Simulation summary

PET-OMat-S (machine-learned potential) gives WSiC2 (space group P3m1) (remark: without LO-TO splitting) a highest Γ-point phonon frequency of 798 cm⁻¹. DFT-PBE gives InGaZnO<sub>4</sub> (space group R3m, #160) (ε<sub>biax</sub> = -0.75% in the (0001) plane) a relative change in the (0001) interplanar spacing of 0.703 %. MACE-MPA-0 (machine-learned potential) predicts that Mg2GeSiO6 (space group R3) has a bulk modulus B<sub>0</sub> of 176 GPa. DFT-PBE predicts that KBiSn<sub>2</sub>O<sub>6</sub> (space group Amm2, #38) has a m<sub>e</sub>* of 0.31 m_e. CHGNet 0.3.0 (machine-learned potential) predicts that HfSnO4 (space group R-3m) has an atomic volume of 11 A^3/atom. DFT-r2SCAN predicts that Pt<sub>6</sub>PbSi<sub>2</sub> (space group P-6, #174) has an atomic volume of 16 A^3/atom. DFT (LDA) predicts that AgH<sub>2</sub>AlCO<sub>5</sub> (space group Imma, #74) has a m<sub>e</sub>* of 0.56 m_e. DFT-PBE predicts that SnH<sub>4</sub> (space group Cmcm, #63) has a density of states within about 0.2 eV of the Fermi energy of 0.150 states/eV per atom. WC predicts that Cr6GaPb (space group Pm-3) has a density of states within about 0.2 eV of the Fermi energy of 0.785 states/eV per atom. GW (G₀W₀@PBE) predicts that AlTaO<sub>4</sub> (space group Cmmm, #65) (shear strain of +5.4% between the [100] and [001] directions) has a calculated bandgap energy of 3.5 eV. DFT-PBEsol predicts that Mg3ZnO4 (space group Pm-3m) has an atomic volume of 9 A^3/atom. optB88-vdW gives cubic ZrN (remark: without LO-TO splitting) a highest Γ-point phonon frequency of 474 cm⁻¹. rev-vdW-DF2 gives WVS2Se2 (space group P3m1) a density of states within about 0.2 eV of the Fermi energy of 0.289 states/eV per atom, a near-E<sub>F</sub> spin polarization of -39.19 % and a maximum atom-resolved spin moment of 0.730 μ_B. PET-OMat-S (machine-learned potential) predicts that Sn2Ge3 (space group R-3m) (+0.8% biaxial strain in the (0001) plane) has an atomic volume of 29 A^3/atom. DFT (LDA) predicts that Ru<sub>2</sub>CoNi (space group P4/mmm, #123) (remark: doubtful) has a formation energy from the elements of 0.3 eV/atom. DFT-PBEsol gives a 2D sheet of AlOCl an average nearest-neighbor distance of 2.019 angstrom, a height difference Δz between the highest and lowest atoms of 5.013 angstrom, a lattice parameter along the a axis of 3.144 angstrom, a b-axis length of 3.653 angstrom and an average distance from the Al site to its 4 nearest neighbors of 1.933 angstrom.